Computed values

Within MACE-MPA-0 (machine-learned potential), a (100) slab of orthorhombic Nb2CrMnP2 (Pmn2_1) (d_slab = 3.5 Å) is found to have a surface energy of 2.24 J/m².
A (110) slab of 3C-AlN (d_slab = 12.4 Å) was studied in DFT (r2SCAN), where its surface energy equals 2.52 J/m².
Within DFT (r2SCAN), rhombohedral Be2Pb2As3P (R3m) is found to have a volume of 23.0 Å³ per atom.
Within DFT (LDA), a (010) slab of orthorhombic WPSb (Cmc2_1) (d_slab = 12.1 Å) is found to have a work function of 4.81 eV.
Within MACE-MPA-0 (machine-learned potential), HfTiMo2O8 (P2) is found to have a bulk modulus of 148 GPa.
trigonal ZrSn3S8 (P-3m1) was studied in PET-MAD-S 1.6+D3(BJ) (machine-learned potential), where its volume equals 23.0 Å³ per atom.
Within DFT (r2SCAN), CSi3 (R-3) (remark: doubtful: the cells may differ in a second way, such as a distortion that only some of them made, so their differences needn't come from the stated change) is found to have a density of 2.966 g/cm³, a lattice constant a of 8.222 Å and a lattice constant c of 5.523 Å.
A (110) slab of tetragonal TiS2 (I-42d) (d_slab = 9.5 Å) was studied in DFT-PBEsol, where its mean distance to the nearest neighbour equals 2.236 Å, its distance between the film's outermost nuclei equals 7.922 Å and its shortest distance between two atoms equals 2.197 Å.
Within PET-OMat-S (machine-learned potential), a (001) slab of tetragonal FeGa3 (P4_2/mnm) (d_slab = 13.1 Å) is found to have a surface energy of 1.51 J/m².
L12 Cu3Pt was studied in revPBE, where its shear modulus (Hill average) equals 48.95 GPa, its Young's modulus (Hill average) equals 132.8 GPa, its energy of mixing from Cu and Pt in the Fm-3m structure equals -131.7 meV/atom, its Poisson's ratio (Hill average) equals 0.357, its longitudinal speed of sound in a polycrystal equals 4.269 km/s and its transverse speed of sound in a polycrystal equals 2.015 km/s.
A neutral S vacancy in Hg2SO4 (P2/c) (28-atom cell) was studied in rev-vdW-DF2, where its theoretical widest gap near the Fermi level equals 1.142 eV and its theoretical gap between filled and empty levels equals 0.523 eV.
Ge substituting for Si in La2FeCoSi2 (P-4m2) (1 in 8) was studied in DFT (r2SCAN), where its density of states within about 0.4 eV of the Fermi level equals 0.515 states/eV per atom.
Within DFT-PBE, a (110) slab of cubic ZrPtSi (F-43m) (d_slab = 4.3 Å) is found to have a mean distance to the nearest neighbour of 2.525 Å, a distance between the film's outermost nuclei of 2.120 Å and a shortest distance between two atoms of 2.518 Å.
A P atom occupying a S lattice site in cubic Cd4TeS3 (P-43m) (1-in-12 replacement) was studied in DFT (r2SCAN), where its lattice constant a equals 6.049 Å, its mean distance from the doped site to its 4 nearest neighbours equals 2.517 Å and its change in volume per atom equals -0.098 %.
Within DFT-PBE, a (110) slab of tetragonal IrPt3 (P4/mmm) (d_slab = 5.9 Å) is found to have a density of states within about 0.2 eV of the Fermi level of 1.622 states/eV per atom.
Within DFT (r2SCAN), a (100) slab of alpha-PbO2-type GeO2 (Pbcn) (d_slab = 8.6 Å) is found to have an electron affinity of 6.36 eV.
Neutral antisite Te on the Ge sublattice in alpha-GeTe (R3m) (supercell size: 32 atoms) was studied in SCAN, where its net spin moment of the cell equals 0.039 μB and its largest spin moment on one atom equals 0.010 μB.
A sheet of AlSb (R-3m) (1 layer) was studied in r2SCAN+D4, where its density of states within about 0.2 eV of the Fermi level equals 0.439 states/eV per atom.
A Ba atom occupying a Sr lattice site in NaCl-type SrO (1-in-16 replacement) was studied in DFT-PBEsol, where its lattice constant a equals 5.158 Å, its mean distance from the doped site to its 6 nearest neighbours equals 2.649 Å and its change in volume per atom equals 1.437 %.
A (10-11) slab of epsilon-TiO (d_slab = 7.1 Å) was studied in DFT (r2SCAN) (remark: doubtful: it includes the strain energy of another functional's geometry), where its surface energy equals 1.74 J/m².
orthorhombic GaAlPAs (Pmm2) was studied in DFT-PBEsol, where its lattice constant a equals 3.931 Å, its lattice constant b equals 3.933 Å and its lattice constant c equals 5.558 Å.
orthorhombic ZrTi3S8 (Cmmm) was studied in DFT-PBE, where its formation energy equals -1.24 eV per atom.
monoclinic MgZnBi4O12 (Pm) was studied in HSE03 (remark: doubtful: it includes the strain energy of another functional's geometry), where its energy of mixing from MgBi2O6 and ZnBi2O6 in the Pmn21 structure equals -0.118 meV/atom.
Within WC, a (100) slab of D022 TiAl3 (I4/mmm) (d_slab = 7.6 Å) is found to have a density of states within about 0.2 eV of the Fermi level of 0.730 states/eV per atom.